Crystal & Symmetry & System & Method & Result \\
\hline
Cd1 Cl2 & R-3m & +3% biaxial strain in the (0001) plane & PBE+D4 & strain energy 8.688 meV per atom; mean in-plane normal stress in the tension-positive convention 1.796 GPa \\
Al1 Co1 Cu1 Ru1 & F-43m & - & MACE-MPA-0 (machine-learned potential) & volume 12.7 Å³/atom \\